Calculated properties

When Sn$_{11}$La$_5$ (space group Immm, #71) is calculated with r2SCAN, the absorption cross section per particle volume (C$_{abs}$/V) for a small sphere immersed in water, 400 to 700 nm is 17 μm²/μm³ and the absorption cross section per particle volume (C$_{abs}$/V) for a small sphere immersed in water, 700 to 1350 nm is 4.7 μm²/μm³.
We ran r2SCAN on Sc2PtAg (space group Fm-3m) and found that its absorption cross section per particle volume (C$_{abs}$/V) for a small sphere immersed in water, 400 to 700 nm is 26 μm²/μm³ and its absorption cross section per particle volume (C$_{abs}$/V) for a small sphere immersed in water, 700 to 1350 nm is 8.5 μm²/μm³.
We ran r2SCAN on Pd$_3$Hf$_2$ (space group Cmcm, #63) and found that its absorption cross section per particle volume (C$_{abs}$/V) for a small sphere immersed in water, 400 to 700 nm is 15 μm²/μm³ and its absorption cross section per particle volume (C$_{abs}$/V) for a small sphere immersed in water, 700 to 1350 nm is 9.4 μm²/μm³.
We ran r2SCAN on Zn$_5$AuZr$_6$ (space group Immm, #71) and found that its absorption cross section per particle volume (C$_{abs}$/V) for a small sphere immersed in water, 400 to 700 nm is 14 μm²/μm³ and its absorption cross section per particle volume (C$_{abs}$/V) for a small sphere immersed in water, 700 to 1350 nm is 5.2 μm²/μm³.
When HfZrNbAu (space group P4mm) is calculated with r2SCAN, the absorption cross section per particle volume (C$_{abs}$/V) for a small sphere immersed in water, 400 to 700 nm is 17 μm²/μm³ and the absorption cross section per particle volume (C$_{abs}$/V) for a small sphere immersed in water, 700 to 1350 nm is 5.0 μm²/μm³.
We ran r2SCAN+rVV10 on GeAs (space group R3m, #160) and found that its absorption cross section per particle volume (C$_{abs}$/V) for a small sphere immersed in water, 400 to 700 nm is 2.9 μm²/μm³ and its absorption cross section per particle volume (C$_{abs}$/V) for a small sphere immersed in water, 700 to 1350 nm is 0.23 μm²/μm³.
We ran r2SCAN on AlCoHf (space group P$\bar{6}$2m, #189) and found that its absorption cross section per particle volume (C$_{abs}$/V) for a small sphere immersed in water, 400 to 700 nm is 11 μm²/μm³ and its absorption cross section per particle volume (C$_{abs}$/V) for a small sphere immersed in water, 700 to 1350 nm is 3.2 μm²/μm³.
When BiAg$_5$Y$_6$ (space group Immm, #71) is calculated with r2SCAN, the absorption cross section per particle volume (C$_{abs}$/V) for a small sphere immersed in water, 400 to 700 nm is 22 μm²/μm³ and the absorption cross section per particle volume (C$_{abs}$/V) for a small sphere immersed in water, 700 to 1350 nm is 7.9 μm²/μm³.
We ran r2SCAN on CuPd$_4$Nb (space group C2/m, #12) and found that its absorption cross section per particle volume (C$_{abs}$/V) for a small sphere immersed in water, 400 to 700 nm is 8.7 μm²/μm³ and its absorption cross section per particle volume (C$_{abs}$/V) for a small sphere immersed in water, 700 to 1350 nm is 3.4 μm²/μm³.
We ran r2SCAN on WV$_2$ (space group P$\bar{3}$m1, #164) and found that its absorption cross section per particle volume (C$_{abs}$/V) for a small sphere immersed in water, 400 to 700 nm is 11 μm²/μm³ and its absorption cross section per particle volume (C$_{abs}$/V) for a small sphere immersed in water, 700 to 1350 nm is 4.9 μm²/μm³.
We ran r2SCAN on IrPrGe (space group Pnma, #62) and found that its absorption cross section per particle volume (C$_{abs}$/V) for a small sphere immersed in water, 400 to 700 nm is 12 μm²/μm³ and its absorption cross section per particle volume (C$_{abs}$/V) for a small sphere immersed in water, 700 to 1350 nm is 4.9 μm²/μm³.
We ran r2SCAN on CuPd$_5$As (space group P4/mmm, #123) and found that its absorption cross section per particle volume (C$_{abs}$/V) for a small sphere immersed in water, 400 to 700 nm is 17 μm²/μm³ and its absorption cross section per particle volume (C$_{abs}$/V) for a small sphere immersed in water, 700 to 1350 nm is 4.8 μm²/μm³.